Crystal	Space group	Case	Method	Remark	Result
InAlS2Se	Cmc21	+3% biaxial strain in the (010) plane	HSE06+D3	-	lattice constant a 3.954 Å; lattice constant b 19.39 Å; lattice constant c 6.370 Å; density 3.875 g/cm³; mean distance to the nearest neighbour 2.355 Å; shortest distance from Al to its first shell of neighbours 2.240 Å
bcc molybdenum	-	+2.4% uniaxial strain along [001]	r²SCAN	-	density of states within about 0.2 eV of the Fermi level 0.577 states/eV per atom; mean Fermi velocity 8.219 10⁵ m/s; uniaxial stress, positive in tension 9.571 GPa
CoOF	P41212	spins parallel	LDA	-	largest spin moment on one atom 0.762 μB; density of states within about 0.4 eV of the Fermi level 0.831 states/eV per atom; spin polarisation near the Fermi level 10.09 %
Mo3Fe	Pm-3n	-	BEEF-vdW	-	density of states within about 0.2 eV of the Fermi level 0.806 states/eV per atom; shear modulus (Hill average) 110.5 GPa; Young's modulus (Hill average) 286.0 GPa; elastic constant C11 465.9 GPa; elastic constant C12 113.4 GPa; elastic constant C44 80.15 GPa
MoRuIrO6	P3m1	-	LDA	doubtful: it includes the strain energy of another functional's geometry	energy of formation -1.37 eV/atom
LaPb2BiO6	R-3	-	r²SCAN	-	volume 16.6 Å³/atom
AlBiO3	C2/m	+2% biaxial strain in the (001) plane	AM05	-	volume 12.5 Å³/atom
CsKLiSb	P2_1/m	-	LDA	-	mean electron mass 0.17 m_e
SnTaVS6	P-31m	-	TM	not the ground state; doubtful: it includes the strain energy of another functional's geometry	energy relative to the P312 order 24.99 meV/atom
ilmenite-type zinc metastannate	R-3	-3% uniaxial strain along [0001]	r²SCAN	-	mean electron mass 0.22 m_e
Mn4CoRh7Al4	P-43m	-	r²SCAN	-	net moment 1.06 μB/atom
Sb2Se2Te	R-3m	+1% uniaxial strain along [11-20]	HSE06+D3	-	calculated band gap 0.79 eV
ScTaMoIr	F-43m	-	HSE	-	elastic constant C44 77.12 GPa; Poisson's ratio (Hill average) 0.311; longitudinal speed of sound in a polycrystal 5.109 km/s; transverse speed of sound in a polycrystal 2.676 km/s; elastic Debye temperature 351.0 K
BaMn2NP	Cmcm	-	GGA-PBEsol	not the ground state	lattice constant a 4.065 Å; lattice constant b 10.63 Å; lattice constant c 6.722 Å; density 6.679 g/cm³; mean distance to the nearest neighbour 2.097 Å; shortest distance from N to its first shell of neighbours 1.803 Å
Sn2Ge2Si3	R3m	-0.8% biaxial strain in the (0001) plane	r²SCAN	-	calculated band gap 0.00 eV
UFe2P2	P4/nmm	-	GGA-PBEsol	doubtful	net moment 0.05 μB/atom